DFT results

LAK on r2SCAN geometries predicts that a Ga atom (neighbours O at 1.83, 1.84 and 1.92 Å; H at 1.62 Å; nearest metal In at 3.08 Å; 1.62 Å from the defect) at an O vacancy holding one H (charge +1; as H on metal; the missing O was bonded to 2 In and 1 Ga; nearest metals Ga at 1.8 Å, In at 2.2 Å, In at 3.0 Å, Ga at 3.7 Å and Ga at 3.7 Å) in amorphous form of InGaZnO₄ (remark: such values missed their lab check; a learned potential made the glass; the sign means little, as η is near 1) has a ⁷¹Ga NMR quadrupolar coupling parameter C_Q of -16.9 MHz and an EFG asymmetry parameter η of 0.92.